Computed values

Sc3ZrCo4 (space group P4/mmm) by DFT (r2SCAN) (remark: metallic, and in good metals electrons carry most of the heat) → B/G 1.59, longitudinal sound velocity 5.79 km/s, transverse wave speed c_T 3.39 km/s, Debye sound velocity v_D 3.75 km/s, θ_Debye 446 K, amorphous limit of the lattice thermal conductivity 1.1 W/(m·K)